First-principles data

Calculations on the Cs2KCrBr6 (110) surface (Fm-3m) (11.8 Å film) with r2SCAN meta-GGA yield a net spin moment of 0.3 Bohr magnetons per atom. With DFT (PBEsol), we obtain for a (110) surface slab of MnFeAl2 (about 8 Å thick, with Co for the outermost Fe) a net spin moment of 0.8 Bohr magnetons per atom. Calculations on the (110) surface of UAu2Al2 (Cmme) (4.3 Å film) with r2SCAN meta-GGA (remark: not the ground state; doubtful: this method may have relaxed the cell to another structure than the given one) yield a net spin moment of 0.6 Bohr magnetons per atom. Calculations on the Ir2Co3 (110) surface (I4/mmm) (3.7 Å film) with r2SCAN meta-GGA yield a net spin moment of 1.7 Bohr magnetons per atom.